Simulation summary

Compound & Symmetry & System & Theory & Atomic volume [Å³ per atom] \\
\hline
Sn$_2$GeSeTe$_2$ & P$\bar{3}$m1 & ε$_{biax}$ = +0.8% in the (0001) plane & PET-OMAD-S (machine-learned potential) & 28 \\
SiGe$_3$ & P3m1 & - & LDA & 22 \\
InAlPAs & R3m & -1% biaxial strain in the (0001) plane & GFN1-xTB (tight binding) & 23 \\
TaNbN2 & P-3m1 & +1.2% biaxial strain in the (0001) plane & PBE & 11 \\